DFT results

According to PBE+D3(BJ), trigonal ordered GaTe0.5Se0.25S0.25 (space group P3m1) has a ΔEf of -0.4 eV atom⁻¹.
According to r²SCAN+rVV10, hexagonal ordered In0.5Ga0.5Te (space group P6_3mc) (remark: doubtful: it includes the strain energy of another functional's geometry) has a ΔEf of -0.4 eV atom⁻¹.
According to WC, trigonal Mg2CaSb2 (space group P-3m1) has a ΔEf of -0.7 eV atom⁻¹.
At the DFT (PBEsol) level, 4H-SiC (space group P6_3mc) (input structure in space group P63mc) shows a ΔEf of -0.3 eV atom⁻¹. Measurements on it find a formation enthalpy of -66.6 kJ/mol (4H).
According to MACE-MPA-0 (machine-learned potential), cubic NiSe (space group F-43m) has a ΔEf of -0.2 eV atom⁻¹. Experiment gives NiSe (phase not stated) a formation enthalpy of -74.9 kJ/mol (298 K).
According to DFT (PBEsol), HfCu (space group P-6m2) has a ΔEf of 0.2 eV atom⁻¹.
At the DFT (PBEsol) level, RuCoIrPtSi8 (space group Pmm2) shows a ΔEf of -0.5 eV atom⁻¹.
At the PET-OMAD-S (machine-learned potential) level, Al2B2N3Sb (space group Amm2) shows a ΔEf of -0.2 eV atom⁻¹.
According to r2SCAN meta-GGA, hexagonal Co6TaGe6 (space group P6/mmm) has a ΔEf of -0.1 eV atom⁻¹.
According to DFT-LDA, cubic Sn5C3 (space group P-43m) has a ΔEf of 1.0 eV atom⁻¹.
At the DFT (PBEsol) level, tetragonal Ga2NiTa (space group I4/mmm) shows a ΔEf of 0.0 eV atom⁻¹.
According to SevenNet-l3i5 (machine-learned potential), rhombohedral ordered In0.5Ga0.25Al0.25Sb (space group R3m) has a ΔEf of -0.1 eV atom⁻¹.
According to DFT (PBE), cubic Co20V3B6 (space group Fm-3m) has a ΔEf of -0.3 eV atom⁻¹.
At the DFT (PBE) level, In2NP (space group P3m1) shows a ΔEf of 0.1 eV atom⁻¹.
At the DFT-LDA level, hexagonal Y4P2O3 (space group P-6m2) shows a ΔEf of -2.7 eV atom⁻¹.
According to LAK, tetragonal ordered Sn0.5Ge0.5 (space group I-4m2) (remark: doubtful: it includes the strain energy of another functional's geometry) has a ΔEf of 0.5 eV atom⁻¹.
At the PET-OMat-S (machine-learned potential) level, trigonal ordered HgS0.5Se0.5 (space group P3m1) shows a ΔEf of -0.2 eV atom⁻¹.
According to DFT (PBEsol), tetragonal Cu4MgO5 (space group I-4m2) has a ΔEf of -0.9 eV atom⁻¹.
At the MACE-MPA-0+D3(BJ) (machine-learned potential) level, tetragonal SrBaOS (space group P4/mmm) shows a ΔEf of -2.4 eV atom⁻¹.
At the DFT (PBEsol) level, orthorhombic Al8Co3Pt5 (space group Pmmm) shows a ΔEf of -0.8 eV atom⁻¹.
According to DFT (PBEsol), rhombohedral ordered InP0.5Sb0.5 (space group R3m) has a ΔEf of -0.1 eV atom⁻¹.
According to r2SCAN meta-GGA, tetragonal Hf2ScKO6 (space group P4/mmm) has a ΔEf of -3.3 eV atom⁻¹.
At the PET-OMAD-S (machine-learned potential) level, defect chalcopyrite In2CdSe4 (space group I-4) shows a ΔEf of -0.5 eV atom⁻¹.
At the DFT (PBEsol) level, tetragonal Mo2InAgO8 (space group I-4) (remark: doubtful: it includes the strain energy of another functional's geometry) shows a ΔEf of -1.6 eV atom⁻¹.
At the RPBE level, tetragonal ordered GaSn0.75Ge0.25 (space group I-42m) (remark: doubtful: it includes the strain energy of another functional's geometry) shows a ΔEf of 0.1 eV atom⁻¹.
At the r2SCAN meta-GGA level, Cd5S4Se (space group Cm) shows a ΔEf of -0.8 eV atom⁻¹.
According to DFT (PBE), tetragonal HgScC2 (space group P4/nmm) has a ΔEf of 0.3 eV atom⁻¹.
According to r2SCAN meta-GGA, LaAlTa2O8 (space group C2) has a ΔEf of -3.2 eV atom⁻¹.
According to DFT (PBE), Sm2Fe17C2 (space group C2/m) has a ΔEf of 0.0 eV atom⁻¹.
At the SevenNet-0 (machine-learned potential) level, Y3GaO6 (space group R3) shows a ΔEf of -3.1 eV atom⁻¹.
At the DFT (PBE) level, trigonal ZrCaCSe (space group P3m1) shows a ΔEf of -0.5 eV atom⁻¹.
According to AM05, Ta2Co (space group I4/mcm) (remark: doubtful: it includes the strain energy of another functional's geometry) has a ΔEf of -0.3 eV atom⁻¹.